{"compound": "amorphous SiO2 with 2.1 OSiMe3 and 2.1 OH per nm²", "system": "etch step (*O)3Si(OSi(CH3)3) + H2O(g) → (*O)3Si(OH) + Si(CH3)3(OH)(g) (H2O replacing OSi(CH3)3), at the Si that starts bonded to O at 1.59, O at 1.61, O at 1.65 and O at 1.65 Å, whose 1.59 Å bond breaks, 1.45 nm² cell", "method": "HSE06-D3(BJ)//r2SCAN+rVV10", "remark": "not checked against measurements; one patch of a glass that a learned potential made; one site of one small amorphous model", "initial-state adsorption energy Ead (negative for binding) [eV]": -0.31, "reaction energy ΔEr (free reactants → free products) [eV]": 0.36, "ΔE (separated reactants → adsorbed products) [eV]": -0.20, "E_des of the gaseous product [eV]": 0.56}